Computed values

InPO4·2H2O [P21/c], (010) surface, ending in H (out of OH2) over half a plane of O, OH (out of OH2) and PO, from the bulk band edges by r2SCAN => electron affinity (EA) 3.0 eV
barium nickel fluoride (BaNiF4) [Cmc21], (010) surface, outermost layer F, subsurface F and Ba, from the bulk band edges by r2SCAN+U => valence band maximum below the vacuum level 7.6 eV
(011) MnFe(BO3)2 surface [P-1], outermost layer 2 O, subsurface MnFeB2O2 by r2SCAN+U => azimuthally averaged tensile surface stress 1.4 N/m
(100) Tl2CdGeTe4 surface [I-42m], outermost layer 2 Te, subsurface Tl2CdGe, from the bulk band edges by HSE06 => electron affinity (EA) 4.7 eV
AgTaS3 [Cmcm], interstitial Ag by HSE06 => ε(+/0) − E_v 0.36 eV, E_c − ε(+/0) 0.03 eV
ordered Hf0.5Zr0.5O2 [Pc], La on the Hf site, an ordered alloy by HSE06 (remark: shallow levels aren't counted) => min. stable charge state -1 e
CaGeO3 [P-1], F on O's site, site 2i at 0.36 0.88 0.62, in the growth that favours it most by r2SCAN with HSE06 band edges => E_form (E_F at midgap) 0.44 eV
silver copper sulfide (AgCuS) [Pnma], (010) surface, outermost layer AgCuS, subsurface AgCuS, from the bulk band edges by r2SCAN => valence band maximum below the vacuum level 5.0 eV